Calculated properties

formula & symmetry & case & method & remark & result \\
\hline
zinc telluride (111)B on antimony telluride (0001) & - & - & r²SCAN+rVV10 with HSE06 band edges & - & valence band offset (film relative to the substrate) 0.445 eV; conduction band offset (film relative to the substrate) 2.27 eV \\
hafnium trisulfide (001) on lanthanum yttrium oxide (001) & - & - & r²SCAN+rVV10 with HSE06 band edges & - & valence band offset (film relative to the substrate) -0.534 eV; conduction band offset (film relative to the substrate) -4.95 eV \\
cubic gallium nitride (100) on barium oxide (100) & - & - & r²SCAN+rVV10 with HSE06 band edges & - & valence band offset (film relative to the substrate) 0.431 eV; conduction band offset (film relative to the substrate) 0.208 eV \\
IGZO(11-20) on Ba$_{2}$ZnO$_{3}$(001) & - & - & r²SCAN+rVV10 with HSE06 band edges & - & valence band offset (film relative to the substrate) -0.911 eV; conduction band offset (film relative to the substrate) -2.39 eV \\
Ta$_{2}$Ni(101)/platinum digermanide (010) junction & - & - & r²SCAN+rVV10 & - & interfacial work of separation 3.97 J m-2; shortest interfacial contact distance 2.32 Å; work function of the film minus that of the substrate -0.258 eV \\
BaMg5Tl2 & Immm & (130) surface & DFT-r2SCAN & - & surface energy σ 0.70 J m-2 \\
I4/mcm Ir3Si(001) on Cmcm Ca3VN3(100) & - & - & r²SCAN+rVV10 & - & shortest interfacial contact distance 1.97 Å; interface dipole 3.23 eV \\
P63/mmc Er(10-11) on Cmcm Ca3VN3(001) & - & - & r²SCAN+rVV10 & this method failed a lab check: work of separation & interfacial work of separation 1.92 J m-2 \\
Ca$_{5}$Si$_{3}$/silicon(111) Schottky junction & - & - & r²SCAN with HSE06 band edges & - & n-type SBH 0.638 eV; p-type SBH 0.481 eV \\
junction between InGaAs (In content 68.75%) and In$_{0.375}$Al$_{0.625}$As$_{0.5625}$P$_{0.4375}$ grown on In$_{0.5}$Al$_{0.5}$As(001) & - & - & HSE06 + spin-orbit coupling & - & conduction band offset (second layer relative to the first layer) 0.840 eV; valence band offset (first layer relative to the second layer) 0.443 eV; calculated band gap E$_{g}$ of the first layer 0.479 eV; calculated band gap E$_{g}$ of the second layer 1.76 eV \\
InGaO$_{3}$(10-12) on barium sulfide (100) & - & - & r²SCAN+rVV10 with HSE06 band edges & - & valence band offset (film relative to the substrate) -2.59 eV; conduction band offset (film relative to the substrate) -2.36 eV \\
tin(100)/Ca$_{4}$Sb$_{2}$O(001) junction & - & - & r²SCAN+rVV10 & - & shortest interfacial contact distance 3.11 Å; interface dipole 0.707 eV \\
orthorhombic LaInO$_{3}$ & - & - & G0W0@r²SCAN, before the exciton & - & one-shot GW bandgap before subtracting the exciton binding energy 4.70 eV \\
silicon carbide (110) (F-43m)/YAG(110) junction & - & - & r²SCAN+rVV10 & - & shortest interfacial contact distance 1.61 Å \\
tin/aluminum arsenide (110) Schottky junction & - & - & r²SCAN with HSE06 band edges & this method failed a lab check: a barrier's change between two contacts on one III–V crystal; this method failed a lab check: a barrier's change between two nitrides or other such compounds on Si or Ge & n-type SBH 0.802 eV; p-type SBH 1.19 eV \\
P-3c1 Mg4Ta2O9(0001) on F-43m AlSb(111)B & - & - & r²SCAN+rVV10 with HSE06 band edges & - & valence band offset (film relative to the substrate) -4.35 eV; conduction band offset (film relative to the substrate) -0.0209 eV \\